{"formula": "Ba4Pd3", "sg": "I-43d", "xc": "r2SCAN", "a-axis lattice constant [Å]": 9.813}
{"formula": "trigonal Bi3STe2", "sg": "P-3m1, #164", "xc": "HSE06+D3(BJ)", "computed electronic gap between occupied and empty levels [eV]": 0.058}
{"formula": "cubic ordered Mg0.75Cd0.25S", "sg": "P-43m, #215", "xc": "HSE06", "bulk modulus B [GPa]": 59}
{"formula": "Zr4PtAg", "sg": "P4/mmm", "case": "neutral Zr-on-Ag antisite, 24-atom cell", "xc": "r2SCAN", "mean outward NN displacement Δr around the defect [Å]": 0.007, "largest displacement of a host atom [Å]": 0.035}